Formula, Symmetry, Case, Functional, Remark, Defect formation energy [eV]
Ge₂Si, "C2/m, no. 12", "neutral Si vacancy (V_Si) (next to 2 Ge and 2 Si), 36-atom supercell, Si-rich conditions", PET-OMat-S (machine-learned potential), -, 2.38
SiGe, "C2/m, no. 12", "neutral Ge antisite on the Si site (Ge_Si) (site 3 of 3), 36-atom supercell, Ge-rich conditions", WC, doubtful: it includes the strain energy of another functional's geometry, 0.07
AgSe, "F4̄3m, no. 216", "neutral Se vacancy (V_Se), 32-atom supercell, Ag-rich conditions", PBE+D3(BJ), doubtful, 0.91
GeSiO₄, "P2₁, no. 4", "neutral O vacancy (V_O) (site 3 of 4), 24-atom cell, μi = μi(pure element)", MACE-MPA-0 (machine-learned potential), -, 5.66
GeSiN₂O, "Cm, no. 8", "neutral Si vacancy (V_Si), 30-atom cell, μi = μi(pure element)", DFT (PBEsol), doubtful: it includes the strain energy of another functional's geometry, 12.45
full-Heusler LiPd₂Ge, -, "neutral Ge antisite on the Pd site (Ge_Pd), 32-atom cell, μi = μi(pure element)", PET-OMAD-S (machine-learned potential), -, 1.46
NbW2S3Se3, -, "neutral Se vacancy (next to 3 W) in a sheet, 27-atom cell, from the pure elements", optB88-vdW, doubtful: it includes the strain energy of another functional's geometry, 2.17
HfZrSi₂O₈, "I4̄m2, no. 119", "neutral Zr antisite on the Si site (Zr_Si) (site 1 of 2), 36-atom cell, μi = μi(pure element)", DFT (PBEsol), -, 1.65
PdPtTe2, R3m, "neutral Pd-on-Pt antisite, 28-atom cell, from the pure elements", rev-vdW-DF2, -, 0.04
Ag₃In, "P3̄m1, no. 164", "neutral Ag vacancy (V_Ag) (next to 9 Ag and 3 In), 36-atom supercell, Ag-rich conditions", DFT-LDA, doubtful: it includes the strain energy of another functional's geometry, 1.00
LiCrAsBr, "P3m1, no. 156", "neutral Cr antisite on the Li site (Cr_Li), 36-atom cell, μi = μi(pure element)", DFT (PBE), -, 2.27
Ta₂WMoP₄, "Amm2, no. 38", "neutral interstitial C atom (Cᵢ), 24-atom cell, μi = μi(pure element)", DFT (PBE), doubtful: it includes the strain energy of another functional's geometry, 3.45
LiCoAs, P4/nmm, "neutral Li vacancy, 24-atom cell, from the pure elements", DFT (PBEsol), -, 1.27
Y₂TaNbO₈, "C2, no. 5", "neutral O vacancy (V_O) (site 1 of 4), 24-atom cell, μi = μi(pure element)", DFT (r2SCAN), -, 6.19
WMoSSe3, Pmn21, "neutral Se vacancy (site 3 of 3), 24-atom cell, from the pure elements", MACE-MPA-0 (machine-learned potential), doubtful: it includes the strain energy of another functional's geometry, 2.61
LaPd₂Ga₃, "P6/mmm, no. 191", "neutral Ga antisite on the Pd site (Ga_Pd), 36-atom cell, μi = μi(pure element)", DFT (r2SCAN), -, 1.10
rhenium (Re), "P6₃/mmc, no. 194", "neutral monovacancy (V_Re) (site 2 of 2), 36-atom cell, μi = μi(pure element)", EAM (force field), -, 3.48
NbWS₂Se₂, "P3m1, no. 156", "neutral W vacancy (V_W), 24-atom cell, μi = μi(pure element)", MACE-MPA-0 (machine-learned potential), doubtful: it includes the strain energy of another functional's geometry, 3.38
germanium monoxide (GeO), "P4/nmm, no. 129", "neutral Ge vacancy (V_Ge), 32-atom supercell, Ge-rich conditions", rev-vdW-DF2, doubtful: the cell's symmetry or starting geometry may have kept it from a lower structure, 1.73
W₃MoS₄Te₄, "Pm, no. 6", "neutral S vacancy (V_S) (site 1 of 4), 24-atom cell, μi = μi(pure element)", DFT (PBEsol), doubtful: it includes the strain energy of another functional's geometry, 2.57
RhIrO₄, "Cmmm, no. 65", "neutral O self-interstitial (Oᵢ), 24-atom cell, μi = μi(pure element)", DFT (PBEsol), -, 3.11
LuAl₃O₆, "R3, no. 146", "neutral Al vacancy (V_Al) (site 2 of 3), 40-atom cell, μi = μi(pure element)", MACE-MPA-0 (machine-learned potential), -, 9.62
TiWAl₆, "C2/m, no. 12", "neutral interstitial C atom (Cᵢ), 24-atom cell, μi = μi(pure element)", DFT (r2SCAN), -, 1.37
silicon carbide (SiC), "Imm2, no. 44", "neutral Si vacancy (V_Si), Si-rich chemical potentials, 32 atoms per supercell, biaxial ε∥ = +2.25% in (110)", rVV10, doubtful: it includes the strain energy of another functional's geometry, 7.06
Ga2AlSb3, P3m1, "neutral Al-on-Sb antisite (next to 3 Al and 1 Ga), 24-atom cell, from the pure elements", DFT (PBE), doubtful, 1.91
Sc₂InN₃, "P3̄m1, no. 164", "neutral In antisite on the Sc site (In_Sc) (site 3 of 3), 48-atom cell, μi = μi(pure element)", PET-OMat-S (machine-learned potential), -, 4.56
monoclinic gallium telluride, -, "neutral Ga antisite on the Te site (Ga_Te) (site 2 of 3), 36-atom supercell, Ga-rich conditions", optB88-vdW, doubtful: it includes the strain energy of another functional's geometry, 0.93
Ti₅MoIr₆, "Pm, no. 6", "neutral Ir vacancy (V_Ir) (site 4 of 6), 24-atom cell, μi = μi(pure element)", DFT (PBE), doubtful: it includes the strain energy of another functional's geometry, 1.99
ScPb₂NbO₆, "Amm2, no. 38", "neutral Pb vacancy (V_Pb), 30-atom cell, μi = μi(pure element)", optB88-vdW, doubtful: it includes the strain energy of another functional's geometry, 5.15
K4ZnAs2, R-3m, "neutral K interstitial, 28-atom cell, from the pure elements", SevenNet-l3i5 (machine-learned potential), -, -0.17
CuRh₂Se₄, "I4₁/amd, no. 141", "neutral Rh antisite on the Se site (Rh_Se), 28-atom cell, μi = μi(pure element)", DFT (PBEsol), -, 3.24
AlB₃N₄, "Pm, no. 6", "neutral Al vacancy (V_Al), 32-atom cell, μi = μi(pure element)", rev-vdW-DF2, -, 4.86